First-principles data

Crystal & Symmetry & Case & Method & Remark & Result \\
\hline
intermetallic Pt$_2$Ni$_3$Sn$_4$ & P3m1 & - & DFT (PBEsol) & - & DOS near E$_F$ (about ±0.4 eV) 0.447 states/eV per atom \\
intermetallic Hf$_5$Ru$_3$ & P4/mmm & gold incorporated on the ruthenium sublattice (AuRu) (site 1 of 2), substitution level 1/12 & PET-OMAD-S (machine-learned potential) & - & substitution energy 0.32 eV \\
intermetallic Mn$_2$PdNi$_9$ & P4/mmm & iron incorporated on the manganese sublattice (FeMn), 25% Fe doping & DFT (PBEsol) & - & DOS near E$_F$ (about ±0.4 eV) 1.259 states/eV per atom; spin polarization P close to the Fermi level -18.89 %; total magnetic moment per cell 22.73 μB; max. atomic spin moment m$_s$ 3.104 μB \\
Ir4 Li3 Na1 Sn4 Ti4 & P$\bar{4}$3m & - & SCAN+rVV10 & doubtful: it includes the strain energy of another functional's geometry & ΔE$_f$ -0.77 eV per atom \\